DFT results

With LAK with a full core hole on r2SCAN geometries, we obtain for an O atom (of a hydroxyl; neighbours Zn at 1.94 Å (which has 4 O), Ga at 1.96 Å (5 O), Zn at 2.23 Å (5 O); H at 0.978 Å; 0.98 Å from the defect) at interstitial H (charge +1; as a hydroxyl; nearest metals Ga at 2.3 Å, Zn at 2.4 Å, Ga at 2.5 Å, Zn at 2.7 Å and Ga at 2.9 Å) in amorphous In-Ga-Zn oxide (In:Ga:Zn = 1:2:1) (remark: such values missed their lab check; a learned potential made the glass) a ΔE_onset (O K-edge XAS, relative to the same atom without the defect) of 2.10 eV and an O K-edge XANES centroid shift (same atom, with defect minus without) of 0.94 eV.
With PBEsol + Boltzmann transport with a constant mean free path, we obtain for SrPdGa3 (Cmcm) (after r2SCAN structural relaxation, unit cell with c < a < b) (remark: the same calculation in r2SCAN missed its lab check; a component's sign depends on the scattering that is assumed) an initial slope dρ_H/dB of the ordinary Hall resistivity for B ∥ a at 295 K (negative if electron-like) of 0.168 ×10⁻¹⁰ m³/C, an ordinary RH (B ∥ b, B → 0, 295 K) of -0.814 ×10⁻¹⁰ m³/C, a RH (ordinary, B → 0, B ∥ c, T = 295 K, negative if electron-like) of -4.11 ×10⁻¹⁰ m³/C and an orientation-averaged normal Hall coefficient at 295 K (low field, negative for n-type conduction) of -1.58 ×10⁻¹⁰ m³/C.